## monoclinic ordered AgTa0.5Nb0.5O3 [C2/c]
DFT-PBE results
⟨d_NN⟩ (Ag site, 4-fold coordination): 2.412 Å

## monoclinic Ga2AlAg3S3Se3 [Cm]
r²SCAN+D3(BJ) results
⟨d_NN⟩ (Ag site, 4-fold coordination): 2.632 Å